{"formula": "tetragonal AlPd₈", "sg": "I4/mmm", "xc": "PET-OMat-S (machine-learned potential)", "average volume per atom [Å³/atom]": 15}
{"formula": "trigonal ordered Zn₀.₅Hg₀.₅S₀.₅Se₀.₅", "sg": "P3m1", "case": "biaxially strained by -1.5% in the (10-10) plane", "xc": "Stillinger-Weber (force field)", "average volume per atom [Å³/atom]": 24}
{"formula": "Cd2GeSe4", "sg": "Aem2", "xc": "GGA-PBEsol", "average volume per atom [Å³/atom]": 26}
{"formula": "rhombohedral ordered AlAs₀.₃₇₅Sb₀.₆₂₅", "sg": "R3m", "case": "38% unlike-species pairs, R3m ordering", "xc": "r2SCAN meta-GGA", "average volume per atom [Å³/atom]": 27}
{"formula": "Zr3Pt2Se10", "sg": "C2/m", "xc": "r²SCAN+D3(BJ)", "average volume per atom [Å³/atom]": 24}
{"formula": "trigonal Ge₄Ir", "sg": "P3₁21", "case": "+1% uniaxial strain parallel to [11-20]", "xc": "GGA-PBEsol", "average volume per atom [Å³/atom]": 17}
{"formula": "triclinic Co₂Cu₆Ni₃Pt₅", "sg": "P1", "case": "62% unlike-species pairs, P1 ordering", "xc": "GGA-PBEsol", "average volume per atom [Å³/atom]": 12}
{"formula": "Y3PtAg2", "sg": "P4/mmm", "xc": "GGA-PBEsol", "average volume per atom [Å³/atom]": 22}
{"formula": "Sr2HfTiSe6", "sg": "P4mm", "case": "at 1 GPa", "xc": "PET-MAD-S 1.6 (machine-learned potential)", "average volume per atom [Å³/atom]": 27}
{"formula": "rhombohedral CaCu₃Ge₃O₁₂Si", "sg": "R-3", "xc": "r2SCAN meta-GGA", "average volume per atom [Å³/atom]": 9}
{"formula": "MnCr2SiSe6", "sg": "R3", "xc": "GGA-PBEsol", "average volume per atom [Å³/atom]": 19}
{"formula": "tetragonal Ga₂Hg₂Y", "sg": "I4/mmm", "xc": "GGA-PBEsol", "average volume per atom [Å³/atom]": 21}
{"formula": "monoclinic CdF₄H₂", "sg": "C2/m", "case": "at 5 GPa", "xc": "DFT-LDA", "average volume per atom [Å³/atom]": 9}
{"formula": "Al7P6Sb", "sg": "Cm", "xc": "MS2", "average volume per atom [Å³/atom]": 22}
{"formula": "As4Te5", "sg": "P21/m", "xc": "HSE06+D3", "average volume per atom [Å³/atom]": 33}
{"formula": "monoclinic C₆H₉N₃S₂", "sg": "P2₁", "case": "biaxially strained by +1.5% in the (001) plane", "xc": "rVV10", "average volume per atom [Å³/atom]": 12}